Computed values

- tetragonal Ta4AlGe(100) slab [I422, No. 97], film thickness 12.5 Å: r2SCAN+D3(BJ) density of states within about 0.2 eV of the Fermi level 0.647 states/eV per atom
- monoclinic PbSnSTe(010) slab [Cm, No. 8], film thickness 10.7 Å: HSE06 ionization potential 4.69 eV
- tetragonal MnCo5(110) slab [P4/mmm, No. 123], film thickness 10.3 Å: r²SCAN (remark: doubtful: it includes the strain energy of another functional's geometry) surface energy 1.84 J/m2
- monoclinic ZrCu9Zn2 [C2/m, No. 12], Zr_Zn^{×} center, cell size N_atoms = 36: vdW-DF3-opt1 density of states within about 0.4 eV of the Fermi level 0.476 states/eV per atom
- monoclinic Rb4AuICl2 [P2/m, No. 10], O_Cl center (site 2 of 2), 1 out of 8: r2SCAN+D3(BJ)-ATM net spin moment of the cell 1 μB, largest spin moment on one atom 0.985 μB
- orthorhombic K2CdO2(010) slab [Pbcn, No. 60], film thickness 9.2 Å: LDA electron affinity 2.04 eV
- rhombohedral LiN3(11-20) slab [R-3m, No. 166], film thickness 4.9 Å: WC electron affinity 2.33 eV
- tetragonal Co4Pt5Ni4(101) slab [I4/m, No. 87], film thickness 10.2 Å: GGA-PBEsol density of states within about 0.2 eV of the Fermi level 1.226 states/eV per atom, spin polarisation near the Fermi level -64.97 %, largest spin moment on one atom 2.006 μB